Simulation summary

We ran harmonic transition-state theory on rev-vdW-DF2 on the reaction Ir(C2H4)(acac)* → Ir(acac)* + C2H4* on Ir(111) (acac: acetylacetonate) (remark: this method missed its lab check on barriers; the barrier may be too low, as DFT didn't follow the whole path) and found that its log10 of the forward rate constant in s⁻¹ (200 °C) is 4.3, its log10 of the forward rate constant in s⁻¹ (300 °C) is 5.8, its log10 of the forward rate constant in s⁻¹ (400 °C) is 6.8 and its log10 of the backward rate constant in s⁻¹ (300 °C, per site at unit coverages) is 7.4.

When a Ga atom (bonded to 4 O; 2.74 Å from the defect) at an O vacancy holding one H (charge +1; as H on metal; the missing O was bonded to 1 In and 2 Ga; nearest metals In at 1.9 Å, Ga at 2.4 Å, Ga at 2.7 Å, Zn at 3.2 Å and Zn at 3.3 Å) in amorphous In-Ga-Zn oxide (In:Ga:Zn = 2:1:1) is calculated with LAK on r²SCAN geometries (remark: such values missed their lab check; a learned potential made the glass; the sign means little, as η is near 1), the quadrupole coupling C_Q of ⁷¹Ga is 18.9 MHz.

We ran ωB97M(2)//PBE0-D3(BJ) on the gas-phase reaction Te(SiH3)2 → Te(SiH3) + SiH3 (remark: spin-orbit coupling is treated only roughly) and found that its bond dissociation enthalpy at 298 K is 269.1 kJ/mol.

We ran r²SCAN with HSE06 band edges on B_O in C-type Y2O3 (chemical potentials referenced to the elemental phases) (remark: not checked against measurements) and found that its formation energy with Fermi level in mid gap is 5.98 eV and its most stable charge with Fermi level in mid gap is 3 e.

We ran RPBE//r²SCAN+rVV10 on the reaction NH2* + H* → NH3(g) (recombinative desorption) at two neighbouring top atoms (Ga-NH2 and Ga-H) on otherwise H-covered GaN(0001), strained by +3.0% in its plane (H on three top atoms in four, 1.11 nm² cell) (remark: r2SCAN+rVV10 missed its lab check on barriers) and found that its activation barrier is 1.16 eV, its reverse barrier (from the adsorbed products) is 0.59 eV and its overall barrier (largest rise from any state to a later one, desorption included) is 1.70 eV.

We ran rev-vdW-DF2//r²SCAN+rVV10 on the reaction O-H* + Ru(PhEt)(Et-chd) → O-Ru(PhEt)(Et-chd·H)* (Ru(PhEt)(Et-chd) = (1-ethyl-1,4-cyclohexadiene)(ethylbenzene)ruthenium) at a full inhibitor layer of trimethoxy(propyl)silane (bound by Si(nPr)(OMe)3 + H* → SiC5H13O2* + CH4O; 2.8 per nm²), less one molecule per cell, on a-SiO2 with an OH site density of 4.1 sites/nm² (surface cell area 1.45 nm²) (remark: not checked against measurements; one patch of a glass that a learned potential made; the slab has a lower form) and found that its reaction energy (from the separated reactants to the adsorbed products) is 0.23 eV.

When the reaction O-H* + MoF6 → O-MoF5* + HF on beta-Si3N4 (0001) with 6.0 OH and 6.0 NH groups per nm² (1.50 nm² periodic slab, gas held at 10 Pa) is calculated with transition-state theory on r²SCAN+rVV10 (remark: this method missed its lab check on sticking probabilities; includes a surface proton's move; the slab has a lower form), the Arrhenius activation energy of the reaction from the adsorbed state (250 °C) is 1.01 eV, the log10 of the prefactor of the reaction from the adsorbed state in s⁻¹ (250 °C) is 13.2 and the log10 of the rate constant of the reaction from the adsorbed state in s⁻¹ (250 °C) is 3.4.

We ran r²SCAN+rVV10 on SiHMe3 adsorbed on a free monolayer of MoS2, with one top S in 16 missing (intact molecule, surface coverage 0.72 nm^-2) (remark: not checked against measurements) and found that its adsorption energy (negative if bound) is -0.40 eV.

We ran PBEsol + Boltzmann transport with a constant relaxation time on tetragonal InPd5Se (P4/mmm) (r2SCAN-optimized geometry) (remark: the same calculation in r2SCAN missed its lab check on Hall coefficients for a constant mean free path) and found that its ordinary weak-field Hall coefficient at 295 K (negative if electron-like) (field along a) is 0.807 ×10⁻¹⁰ m³/C, its ordinary weak-field Hall coefficient at 295 K (negative if electron-like) (field along c) is -3.12 ×10⁻¹⁰ m³/C and its ordinary weak-field Hall coefficient at 295 K (negative if electron-like) (averaged over directions) is -0.500 ×10⁻¹⁰ m³/C.

We ran RPBE//r²SCAN+rVV10 on the reaction O-H* + O-MoF5* → (O)2MoF4* + HF (later ligand exchange; following O-H* + MoF6 → O-MoF5* + HF; the grafted Mo is bonded to one O of the surface) on hydroxylated alpha-Al2O3 (0001) surface with 15.3 bridging OH groups per square nanometre (1.37 nm² supercell) (remark: r2SCAN+rVV10 missed its lab check on barriers; a higher saddle may lie on the way; a lower path may exist) and found that its activation barrier is 1.79 eV and its reverse barrier (from the adsorbed products) is 1.07 eV.

When a two-atom system of uncharged Fe and Rb in free space (pair energy minus the sum of the isolated-atom energies, lowest state found) is calculated with scalar-relativistic CCSD(T) (remark: not checked against measurements), the interaction energy (1.4 Å apart) is 19.63 eV, the interaction energy (1.8 Å apart) is 4.294 eV, the interaction energy (2 Å apart) is 2.090 eV, the interaction energy (2.2 Å apart) is 1.018 eV, the interaction energy (2.4 Å apart) is 0.432 eV and the interaction energy (2.6 Å apart) is 0.097 eV.

We ran optB88-vdW//r²SCAN+rVV10 on pentakis(dimethylamido)tantalum adsorbed on a full inhibitor layer of butanethiol (bound by BuSH → C4H9S* + ½ H2; 6.1 per nm²) on bare copper(111) (surface cell area 1.48 nm²) (remark: not checked against measurements) and found that its molecular adsorption energy (negative if bound) is -0.74 eV.